{"compound": "O2ScSn", "space_group": "R-3m, No. 166", "method": "r2SCAN", "nearest neighbours (Sc–O) [Å]": 2.13, "nearest neighbours (Sn–O) [Å]": 2.30}
{"compound": "B4Ta3W", "space_group": "Pm, No. 6", "method": "r2SCAN", "mean Bader basin volume (Ta) [Å³]": 12.4, "mean Bader basin volume (W) [Å³]": 14.1, "mean Bader basin volume (B) [Å³]": 9.2}
{"compound": "Au4Ba8Rh", "space_group": "R-3m, No. 166", "method": "r2SCAN", "calculated band gap with spin-orbit coupling [eV]": 0.00}
{"compound": "Cr3MnTe8", "space_group": "R-3m, No. 166", "method": "r2SCAN+rVV10", "log moment slope with log volume": 0.46, "hydrostatic bulk modulus [GPa]": 33.3}
{"compound": "CeNaO6Ti2", "space_group": "R32, No. 155", "method": "r2SCAN+U shifted to the HSE06 gap", "calculated onset above band gap [eV]": 0.05, "onset of direct absorption at 10 per μm [eV]": 4.57, "direct absorption at 589 nm [per μm]": 0.56, "efficiency of an ideal solar cell 0.5 μm thick by direct absorption [%]": 18.6}
{"compound": "BrNbSe", "space_group": "R3m, No. 160", "method": "r2SCAN", "net moment [μB/atom]": 0.17}
{"compound": "Ba6Bi2I3Sb", "space_group": "C2/m, No. 12", "method": "r2SCAN+rVV10", "field gradient Vzz (Bi) [×10²¹ V/m²]": 11.9, "field gradient's asymmetry (Bi)": 0.00, "quadrupole coupling size (Bi) [MHz]": 121, "highest NQR line (Bi) [MHz]": 20.2, "field gradient Vzz (Sb) [×10²¹ V/m²]": 5.15, "field gradient's asymmetry (Sb)": 0.00}
{"compound": "ZrAlB4", "space_group": "P6/mmm", "method": "r2SCAN", "mean interband ε2 from 800 to 2500 nm": 14}
{"compound": "C3H3BrN2", "space_group": "P21/c, No. 14", "method": "HSE06", "calculated least direct gap [eV]": 5.29, "calculated band gap with spin-orbit coupling [eV]": 5.21}
{"compound": "AmZn5", "space_group": "P6/mmm", "method": "r2SCAN", "unscreened plasma energy of free electrons [eV]": 4.25, "least unscreened plasma energy over polarisations [eV]": 4.10, "lowest plasmon [eV]": 12.43, "plasmonic quality −ε1/ε2 at 633 nm": 0.13, "sunlight absorbed by an opaque piece [%]": 36, "daylight through a 10 nm film [%]": 21}
{"compound": "BaRhF5", "space_group": "C2/c", "method": "r2SCAN shifted to the HSE06 gap", "onset of direct absorption at 1 per μm [eV]": 3.36, "calculated onset above band gap [eV]": 0.49, "onset of direct absorption at 10 per μm [eV]": 3.45, "direct absorption at 589 nm [per μm]": 0.00, "efficiency of an ideal solar cell 0.5 μm thick by direct absorption [%]": 1.8}
{"compound": "Ir3O16RuSr8", "space_group": "I-4, No. 82", "system": "99Ru Mössbauer resonance", "method": "r2SCAN", "isomer shift against Ru metal (Ru) [mm/s]": -0.17, "quadrupole coupling (Ru) [mm/s]": -0.07, "field gradient Vzz (Ru) [×10²¹ V/m²]": -0.88, "field gradient's asymmetry (Ru)": 0.17}